Within MEAM (force field), CoPd [#51] is found to have a mixing energy relative to Co and Pd in the P63/mmc structure of -143.5 meV/atom.

CoPd3 [#194] was studied in r2SCAN-L (remark: doubtful: it includes the strain energy of another functional's geometry), where its mixing energy relative to Co and Pd in the P63/mmc structure equals 30.52 meV/atom.